baddeleyite (zirconium oxide), Cl–N complex (Cl_O–N_O), charge +3, spin 1/2, on the O site with 3 Zr at a mean 2.09 Å and the O site with 3 Zr at a mean 2.09 Å, about C1 symmetry, nucleus: Zr with 7 O at 2.07 to 2.29 Å, 3.02 Å from the atom with the most spin
functional: r2SCAN on HSE06 geometries
remark: the isotropic part lacks core polarization; in a test radical the isotropic part was over 25% off the all-electron value
axial ⁹¹Zr hyperfine coupling b (A∥ = a + 2b): -1.78 MHz